DFT results

B interstitial near the SiO2/Si3N4 interface, 1.1 Å into the amorphous Si3N4 from interface 2, bonded to 1 N + 2 O at charge +3, bonded to 1 N + 1 O + 1 Si at charge -1 by HISS (remark: one site in one model; a metastable level in HSE06; includes a wider rearrangement of the stack; the same calculation in HSE06 missed its lab check) => ε(+1/0) − E_VBM, a-Si3N4 3.36 eV